First-principles data

the gas-phase dissociation Mg(NHMe)2 → Mg(NHMe) + NHMe was studied in PBE0-D3(BJ)//ωB97X-D3(BJ) (remark: not checked against measurements), where its 0 K bond dissociation energy equals 2.94 eV. Within ωB97M-V//ωB97X-D3(BJ), the gas-phase dissociation IrMeF⁻ (rearranged) → IrMe + F⁻ (remark: not checked against measurements; unsure, as CCSD(T) disagrees; includes a large, rough spin-orbit shift; a ground state's spin is unsure) is found to have a reaction energy for dissociation at 0 K of 2.81 eV. Within transition-state theory on HSE06-D3(BJ)//r2SCAN+rVV10, the reaction O-[C4H12NSi]* + Hf(OtBu)4 → O-Hf(OtBu)3* + [C4H12NSi]OtBu (Hf(OtBu)4 = tetrakis(tert-butoxo)hafnium) at a full inhibitor layer of bis(dimethylamino)dimethylsilane (bound by SiMe2(NMe2)2 + H* → SiC4H12N* + C2H7N; 2.1 per nm²), less one molecule per cell, on amorphous SiO2 with 4.1 OH per nm² (1.45 nm² cell, gas at 10 Pa) (remark: not checked against measurements; crowded by its periodic images; from a constrained structure, not a true saddle; one patch of a glass that a learned potential made; the reference layer relaxed to a lower form; the slab has a lower form; with estimated vibrations) is found to have a common logarithm of the forward reaction rate coefficient (per second, from the adsorbed state) at 250 °C of -8.6. Within r2SCAN+rVV10, the reaction Si-O + HF → Si-F + H-O of one molecule with one Si-O bond in a-Si2N2O (lowest of all such bonds tested) (remark: this method missed its lab check on reaction energies; a learned potential made the glass) is found to have a ΔE_rxn (vs. free molecule + empty glass, negative = favourable) of -1.38 eV. Within r2SCAN+rVV10, an antiparallel bilayer of MgCl2 on H-MoTe2 with its upper layer shifted 5/6 of the cell's long diagonal from AbA AcB stacking (sites lettered from the bottom, anions in capitals, strained to a common lattice, AbA BaC is at 1/3) (remark: not checked against measurements) is found to have a stacking energy relative to AbA BaC of 33.03 meV per unit cell, an interlayer distance between facing atomic planes of 3.780 Å and a ΔV (top vacuum − bottom vacuum) of 113.9 mV. Within harmonic transition-state theory on RPBE//rev-vdW-DF2, the conversion of adsorbed RuOF4 and adsorbed boron into adsorbed RuOF3 and adsorbed BF on Ru(0001) (remark: a lower path, on which other bonds change too, may exist) is found to have a log10 of the forward rate constant in site⁻¹ s⁻¹ at 200 °C and unit coverages of 2.7, a log10 of the forward rate constant in site⁻¹ s⁻¹ at 300 °C and unit coverages of 4.5, a log10 of the forward rate constant in site⁻¹ s⁻¹ at 400 °C and unit coverages of 5.8 and a log10 kb (s⁻¹ per site, unit coverages) at 300 °C of -14.6. interstitial oxygen in a stack of amorphous Al2O3 sandwiched between W(110) electrodes (distance to the outermost electrode plane 2.2 Å, interface 1, sheet density 8.8×10¹³ cm⁻²) was studied in hybrid DFT (HSE06) (remark: one site in one model; unstable Bader basins), where its ΔN_Bader of the electrode due to the defect (positive for electrons gained) equals -1.24 and its oxygen Bader charge equals -1.63 e. Within r2SCAN+rVV10//rev-vdW-DF2, the (110) face of ZrSi2 (zirconium disilicide) in Cmcm (outer planes as cut: Zr/Zr/Si/Si at depths of 0.0/0.8/1.3/2.0 Å, axes: 3.7 × 14.8 × 3.7 Å) (remark: not checked against measurements) is found to have a specific surface energy (at mid-range chemical potentials) of 2.98 J m⁻². Within ωB97X-D3(BJ), the gas-phase ligand exchange SiH2I2 + AlH3 → SiH3I + AlH2I is found to have an entropy change from separated reactants to the transition state on the singlet potential energy surface at 298 K and 1 bar of -148.5 J/(mol K) and a ZPE contribution to ΔH‡ relative to the separated reactants on the singlet surface of 10.8 kJ mol⁻¹. A carbon interstitial in Ru2Si in Pnma was studied in RPBE + defect scattering theory (remark: not checked against measurements), where its Δρ0,avg/c in the dilute limit equals 22.7 μΩ cm per at.%. Within DFT (r2SCAN), W substituting for Mo at the (112) coherent twin boundary in Mo (molybdenum) in Im-3m is found to have a QTAIM charge of W in the site adjacent to the fault plane of -0.16 e, a nearest-neighbour distance of W at the site closest to the fault plane of 2.731 Å, a Bader charge of W far from the fault of -0.18 e, a nearest-neighbor distance of W far from the fault of 2.73 Å and a V_rel (far from the fault) of 0.3 Å³. Within binary-encounter-Bethe (BEB) theory on Hartree-Fock orbitals with an ωB97M-V threshold, gaseous BCl2(dmp) (name: dichloro(3-dimethylaminopropyl)borane) (remark: not checked against measurements) is found to have a total cross section for ionization by electron impact at 10 eV of 0.0441 Å², a total cross section for ionization by electron impact at 12 eV of 0.589 Å², a total cross section for ionization by electron impact at 15 eV of 2.62 Å², a total cross section for ionization by electron impact at 20 eV of 7.46 Å², a total cross section for ionization by electron impact at 30 eV of 14.9 Å² and a total cross section for ionization by electron impact at 50 eV of 21.2 Å².